Simulation summary

1. (H2)_i in amorphous In–Ga–Zn–O (In:Ga:Zn = 2:2:1), mean over sites beside voids: HSE06 + transition-state theory with r2SCAN prefactors (remark: a learned potential made the glass; not checked against measurements) log10 k for the minimum-barrier hop of H2 to a new site (k in s⁻¹), q = 0, at 100 °C 2.6, log10 k for the minimum-barrier hop of H2 to a new site (k in s⁻¹), q = 0, at 250 °C 5.5, log10 k for the minimum-barrier hop of H2 to a new site (k in s⁻¹), q = 0, at 400 °C 7.0
2. interstitial molecular H2 in amorphous InGaZnO4 quenched at 3 K/ps, mean over sites beside voids: HSE06 (relaxed in HSE06) + transition-state theory with r2SCAN prefactors (remark: a learned potential made the glass; not checked against measurements) log10 k for the minimum-barrier hop of H2 to a new site (k in s⁻¹), q = 0, at 100 °C 0.0, log10 k for the minimum-barrier hop of H2 to a new site (k in s⁻¹), q = 0, at 250 °C 3.5, log10 k for the minimum-barrier hop of H2 to a new site (k in s⁻¹), q = 0, at 400 °C 5.5
3. O vacancy occupied by two H in amorphous Ga-Zn oxide with Ga:Zn = 1:5, mean over sites: DD-PBE0 + transition-state theory with r2SCAN prefactors (remark: a learned potential made the glass; not checked against measurements) log10(k/s⁻¹) of the lowest-barrier metal-to-metal H hop at 100 °C, q = 0 4.0, log10(k/s⁻¹) of the lowest-barrier metal-to-metal H hop at 250 °C, q = 0 6.7, log10(k/s⁻¹) of the lowest-barrier metal-to-metal H hop at 400 °C, q = 0 8.1
4. H interstitial in an amorphous Ga-Zn mixed oxide (Ga:Zn = 1:2 by moles of metal), mean over sites: DD-PBE0 + transition-state theory with r2SCAN prefactors (remark: a learned potential made the glass; not checked against measurements) order of magnitude (log10) of the per-second rate at which the proton moves to another O by its lowest-barrier hop at 100 °C, charge state +1 5.7, order of magnitude (log10) of the per-second rate at which the proton moves to another O by its lowest-barrier hop at 250 °C, charge state +1 7.8, order of magnitude (log10) of the per-second rate at which the proton moves to another O by its lowest-barrier hop at 400 °C, charge state +1 9.0